DFT results

## BaHf0.25Zr0.75O3/BaSnO3 heterostructure, (001) orientation, at the in-plane lattice constant of BaHf0.25Zr0.75O3
a dielectric-dependent hybrid + SOC results
valence band offset of BaHf0.25Zr0.75O3 with respect to BaSnO3: 0.084 eV
calculated energy gap of BaHf0.25Zr0.75O3: 5.263 eV
calculated energy gap of BaSnO3: 2.673 eV